Computed values

We ran r²SCAN ΔSCF on HSE06 geometries on the mean line of the regular N atoms inside the GaN in a stack of HfO2/GaN(0001) (remark: one small model of the interface) and found that its E_VBM(GaN) − E_CL(N 1s), calibrated to one measured line is 395.72 eV.

We ran PBE0-D3(BJ)/SMD//B3LYP-D4 on the aqueous cleavage of the Si-N bond of Si(NH2)2(OH)-NHSiH3 (a cluster model of silicon nitride) by H2O2 (keeping its O-O bond) (3 further explicit waters, etchant at 1 mol/L, associative path) (remark: this method missed its lab check; the change with temperature is unreliable; ωB97M-V's Si-N barriers are far below those from measured etch rates) and found that its base-10 logarithm of the per-bond Eyring rate in s⁻¹ at 80 °C and an etchant concentration of 1 mol L⁻¹ is 2.5.

We ran r²SCAN+rVV10//rev-vdW-DF2 on Mo(N(CH3)2)4* dissociation to Mo(CH3NCH2)(N(CH3)2)3* + H* on the Mo(110) slab with a pre-existing C adlayer of 9.1 atoms per nm² (1.75 nm² cell) (remark: the same calculation in rev-vdW-DF2 missed its lab check on clean surfaces' barriers; the layer has a lower arrangement that the search missed; the surface itself rearranges; counts from the reactant's rearranged layer; may include a further rebuilding of the surface) and found that its apparent activation energy relative to the gas-phase reactant is -4.19 eV.

We ran r²SCAN+rVV10 on MoO2Cl2 adsorbed on bare hexagonal La2O3(0001) (coverage 0.83 per nm², intact) and found that its shortest Cl_ads–La_surf bond distance is 2.98 Å, its shortest O_ads–La_surf bond distance is 2.61 Å, its shortest Mo_ads–O_surf bond distance is 1.90 Å, its largest change in Mo-Cl bond length on adsorption is 0.201 Å and its largest change in Mo-O bond length on adsorption is 0.048 Å.

We ran DFT-r2SCAN on Ag-site Te at the energy barrier top for 1/6[11-2] shear on (111) in Ag in Fm-3m (remark: not checked against measurements) and found that its ΔE_seg (site adjacent to the fault plane, nearest position, negative = segregation favored) is -0.121 eV and its change in fault energy per 1% of sites, estimated for a dilute random solid solution is -4.3 mJ/m².

We ran r²SCAN+rVV10 on the band of the rock of NH2 bonded to Si (the higher in wavenumber of 2 such; one mode per cell) at the reacting site after the step N-H* + HfCp(NMe2)3 → N-Hf(C5H5)(NMe2)2* + HNMe2 on β-Si3N4(0001) with 6.0 NH2/nm² and 6.0 NH/nm² (1.5 nm² cell) (remark: not checked against measurements; the product may have lower forms) and found that its per-cell infrared absorption intensity for light polarized normal to the surface is 3.1 km/mol.

When the V_Si defect in 3C-SiC (net spin 2 μB at charge 0 and 3 μB at charge -1, in a metastable form at charge 0) is calculated with DFT-r2SCAN (remark: may be a broken-symmetry spin state), the ΔQ in the one-dimensional configuration coordinate diagram (0/-1) is 0.60 amu^½ Å and the maximum ionic displacement between the 0 and -1 charge states is 0.05 Å.

We ran LAK on r²SCAN geometries on an In atom (neighbours O at 2.07, 2.07, 2.16, 2.19 and 2.26 Å; nearest metal Ga at 3.02 Å; 2.3 Å from the defect) at an O vacancy (charge +1; the missing O was bonded to 1 In and 2 Ga; nearest metals Ga at 1.8 Å, In at 2.3 Å, Ga at 2.6 Å, Ga at 3.4 Å and Ga at 3.8 Å) in In-Ga-Zn oxide (amorphous, 2:3:1 metal atomic ratio) (remark: not checked against measurements; a learned potential made the glass; the isotropic part lacks core polarization; this form is never the stable one in HSE06) and found that its A_iso(¹¹⁵In) is 300 MHz, its principal value of A(¹¹⁵In) with the smallest magnitude is 287 MHz, its middle eigenvalue of the In-115 hyperfine matrix (ordered by magnitude) is 289 MHz and its principal ¹¹⁵In hyperfine coupling constant of greatest magnitude is 322 MHz.

We ran PBEsol on r²SCAN geometries on the recoil ejection of SiH from the surface of initially clean Si(100)-p(2×2) (asymmetric dimers) with 5.1 H/nm² added (kick along the outward normal to the group SiH as a whole, which has 3 Si-Si bonds to the surface and whose Si lies 1.39 Å below the highest atom, 1.18 nm² cell at 0 K) (remark: the same calculation in r2SCAN missed its lab check on differences between elements' cohesive energies) and found that its energy required to fully detach neutral SiH without re-optimisation of either fragment is 7.03 eV.

We ran r²SCAN+rVV10 on Ta substituting for Al at the 180° domain wall on (10-10) in wurtzite AlN (the zigzag inversion boundary IDB*, charge +2, one defect per 93 Å² of wall, wall moving held flat) (remark: not checked against measurements) and found that its intrinsic domain-wall motion barrier (no defect) for the same wall area is 3.109 eV.

We ran DFT-r2SCAN on an O atom (bonded to 1 In and 3 Zn; 3.68 Å from the defect) at interstitial H (charge +1; as a hydroxyl; nearest metals In at 2.3 Å, Zn at 2.5 Å, In at 2.6 Å, In at 2.6 Å and In at 2.9 Å) in amorphous In-Zn oxide (In:Zn = 1:1) (remark: not checked against measurements; a learned potential made the glass; without the cell's charged background, about 0.2 eV higher per unit of positive charge; with the core hole its sign may differ) and found that its initial-state chemical shift of the O 1s binding energy from its mean in the defect-free film is 0.23 eV and its initial-state chemical shift of the O 1s XPS binding energy from the same atom's defect-free value is 0.47 eV.

We ran transition-state theory on rev-vdW-DF2//r²SCAN+rVV10 on the reaction [C4H9O3P]H* + MoO2Cl2 → [C4H9O3P]MoO2Cl* + HCl at a full inhibitor layer of butylphosphonic acid (bound by BuPO3H2 + OH* → PC4H10O3* + H2O; 4.7 per nm²) on OH-terminated amorphous Ta2O5 (4.7 OH nm⁻²) (1.27 nm² cell, gas at 10 Pa) (remark: not checked against measurements; one patch of a glass that a learned potential made; the slab has a lower form; with estimated vibrations) and found that its Arrhenius E_a of the reaction from the adsorbed state at 400 °C is 1.23 eV, its log10 of the rate constant from the adsorbed state in s⁻¹ at 400 °C is 3.4, its log k_b (base 10, backward reaction, s⁻¹) at 400 °C is 12.5 and its log10 of the fraction of impinging molecules that react at 400 °C is -11.1.

We ran a collision-limit estimate on CCSD(T)//PBE0-D3(BJ) on the gas-phase reaction SnMe3F → SnMe3 + F (remark: not checked against measurements) and found that its upper limit of log10 k∞ (k∞ in s⁻¹) at 200 °C is -40.1, its upper limit of log10 k∞ (k∞ in s⁻¹) at 300 °C is -30.1 and its upper limit of log10 k∞ (k∞ in s⁻¹) at 400 °C is -23.1.

When the band of the umbrella of CH3 bonded to C (mixed with the wag of CH2 bonded to C and N; 4 modes per cell) at the reacting site after the step Hf(NEtMe)4 → Hf(NEtMe)3* + NEtMe* on bare α-quartz SiO2(0001), closed by siloxane bridges (1.4 nm² cell) is calculated with r²SCAN+rVV10 (remark: such values missed their lab check in r2SCAN+rVV10; the product may have lower forms), the lowest harmonic frequency in the band is 1380 cm^-1 and the max. harmonic freq. in the band is 1404 cm^-1.

When an O atom (in C2H3O2; bonded to C; accepting 2 H bonds from O) of reacted acetic acid (split into C2H3O2 (on Hf) and H (on O)) on hydroxylated monoclinic HfO2(001), with 7.6 bridging OH per nm² (coverage 0.95 per nm²) is calculated with PBEsol ΔSCF on r²SCAN+rVV10 geometries (remark: its lab check passed, but had no case like this; other products may be lower), the O 1s XPS peak position on a binding-energy scale zeroed at the adsorbate-free surface's vacuum level and calibrated with one measured line is 536.78 eV and the ΔBE(O 1s) vs. the substrate peak is 1.37 eV.

When a surface Ru atom (bonded to 9 Ru, and to C of the adsorbate; level with the adsorbate-free surface's top heavy atom; one of 3 alike) beside reacted SiMe3(OEt) (split into C4H11OSi (on Ru) and CH3 (on Ru)) on adsorbate-free Ru(0001) (coverage 0.99 per nm²) is calculated with RPBE ΔSCF on r²SCAN+rVV10 geometries (remark: its lab check passed, but had no case like this; other products may be lower), the Ru 3d5/2 core-electron binding energy (CEBE) from E_F on a scale anchored to one measured line is 279.74 eV and the ΔBE(Ru 3d5/2) vs. the substrate peak is -0.26 eV.

When a short-circuited SrRuO3/PbTiO3/SrRuO3 (001) capacitor with a tetragonal P4mm film and RuO2-terminated electrodes (17 cation planes thick, ending in PbO, cubic perovskite SrRuO3 strained to fit the film, abrupt single-domain model, with Ba in place of all the outermost cations at its top interface, at the bottom electrode) is calculated with RPBE on r²SCAN+rVV10 geometries (remark: the same calculation in r2SCAN+rVV10 missed its lab check; carriers spilled into the film in r2SCAN+rVV10, so barriers and fields reflect a pinned band edge, not the interface; sensitive to spin; a band edge is near the Fermi level in r2SCAN+rVV10, so carriers may spill into the film; includes any change in the interface's bonding), the Δφ_Bn on switching P from pointing toward the electrode to pointing away from it is 0.95 eV.

When the reaction CCHCHCHCHC* → CCHCHCHCC* + H* on Ir(111) is calculated with rev-vdW-DF2, the C–H distance in the transition state, breaking bond is 1.41 Å, the imaginary frequency of the transition state (magnitude, rigid slab) is 535 cm^-1, the net Bader charge of the adsorbate at the transition state is -0.60 e and the ZPE(TS) − ZPE(reactant state) is -0.16 eV.

We ran DFT-r2SCAN on fluorite CoSi2(110) under a thin melt-quenched Al2O3 layer (layer of 50 atoms per nm², mean of 2 samples, 120 Å² surface cell) (remark: a learned potential made the layer; the bare face reconstructs in this cell) and found that its average Co-Al bonding distance, added atoms to substrate atoms is 2.66 Å, its average Co-O bonding distance, added atoms to substrate atoms is 2.14 Å, its average Si-Al bonding distance, added atoms to substrate atoms is 2.64 Å and its average Si-O bonding distance, added atoms to substrate atoms is 1.73 Å.

We ran DFT-PBEsol on P42/nmc Hf0.5Zr0.5O2 containing 6.25 cation% Al, compensating O vacancies on 1.56% and further uncompensated O vacancies on 1.56% of the O sites (stress-free, one quasi-random Hf15Zr15Al2O62 cell) (remark: not checked against measurements; the cell is held, and may deform if free; the atoms moved further after the cell was relaxed, which leaves some stress) and found that its one third of the trace of the optical dielectric tensor is 5.48.

When Si substituting for Al at the 180° domain wall on (10-10) in wurtzite AlN (the zigzag inversion boundary IDB*, at -2% biaxial strain across the polar axis, charge +1, one defect per 92 Å² of wall) is calculated with LDA on r²SCAN+rVV10 geometries (remark: not checked against measurements; uncorrected for its images' field, which can attract the wall), the defect-to-DW binding energy (positive means attraction) is 0.109 eV and the magnitude of the energy change of the defect from one domain to the other is 0.000 eV.

When gaseous GeMe2Br2 (name: dibromodimethylgermane) is calculated with binary-encounter-Bethe (BEB) theory on Hartree-Fock orbitals with an ωB97M-V threshold (remark: not checked against measurements), the total electron-impact ionization cross section at 100 eV is 15.9 Å², the total electron-impact ionization cross section at 200 eV is 12.0 Å², the total electron-impact ionization cross section at 500 eV is 6.79 Å² and the total electron-impact ionization cross section at 1000 eV is 4.05 Å².

When the reaction La(PMe3)* + 3 F* → La vacancy + LaF3(PMe3)(g) at a top La atom (originally bonded to 9 F) on LaF3(0001) (1.33 nm² cell) is calculated with ωB97M-V//r²SCAN+rVV10 (remark: not checked against measurements), the energy required for desorption of the etch product is 6.55 eV.

When anatase TiO2 with 1 Ca for Ti and 2 F for O in 8 formula units (lowest arrangement found, stress-free, space group P-42m) is calculated with DFT-PBEsol (remark: not checked against measurements), the computed energy gap is 2.13 eV.

We ran r²SCAN+rVV10 on the reaction SiH3(nBu) → SiH2(nBu)* + H* (SiH3(nBu) = butylsilane) on bare TiN(100) (1.16 nm² cell) (remark: this method missed its lab check on barriers) and found that its activation barrier relative to the adsorbed state is 1.08 eV and its apparent barrier (transition state vs. separated reactants) is -0.18 eV.

We ran ωB97M-V//ωB97X-D3(BJ) on gaseous HfF4(PMe3) (name: tetrafluoro(trimethylphosphine)hafnium) and found that its root-mean-square orbital radius r_rms of the electron removed by vertical ionization is 1.9 Å.

When OH⁻ attack on a Si(NH2)3-N(CH3)2 cluster representing SiCN with Si–N bond rupture in aqueous medium (3 further explicit waters, etchant at 1 mol/L, associative path) is calculated with B3LYP-D4/C-PCM (remark: this method missed its lab check; ωB97M-V's Si-N barriers are far below those from measured etch rates), the G(top) − G(bottom) at 25 °C for the two points that set the ωB97M-V barrier is 78.0 kJ mol⁻¹.

When the Si adatom on the Pt-terminated (101) surface of I4/mmm Pt2Si (ideal cut, lowest-energy termination) is calculated with DFT-PBEsol (remark: not checked against measurements; this ideal face wouldn't be stable in equilibrium), the effective formation energy at 300 °C relative to the stoichiometric bulk crystal is 0.91 eV.

We ran PBE0-D3(BJ)/SMD//B3LYP-D4 with no outer waters on the aqueous conversion of [TiO(H2O)5]²⁺ (octahedral, singlet) to [TiO(H2O)6]²⁺ (pentagonal bipyramidal, singlet) (balanced by liquid water) (remark: not checked against measurements) and found that its Gibbs energy change under standard-state conditions at 25 °C is 35.7 kJ mol⁻¹.

We ran PBE0-D3(BJ) on the gas-phase reaction VCl3(OH) → VCl3 + OH and found that its V-O bond length to the leaving ligand in the reactant is 1.732 Å, its Σ(Wiberg-Mayer bond orders) to the leaving ligand is 1.12, its relaxed stretching force constant of the bond being broken is 448 N/m, its q_Bader(leaving ligand) in the reactant is -0.45 e and its electronic dissociation energy with fragments kept at their geometries in the reactant is 382 kJ mol⁻¹.

When the C_i defect in Al3Ir in P63/mmc is calculated with LAK + defect scattering theory (remark: not checked against measurements; the lattice has imaginary phonons in one or more functionals; may depend on the cell's size; spin-orbit coupling would change it), the direction-averaged residual resistivity per atomic percent in the dilute limit is 33.8 μΩ cm per at.%.

When the W_Zn defect in ZnInGaO4 in R3m is calculated with r²SCAN with HSE06 band edges (remark: an unsure finite-size correction; such peaks were too low in GaN), the emission maximum assuming radiative hole capture by a center of charge +3 is 1.03 eV.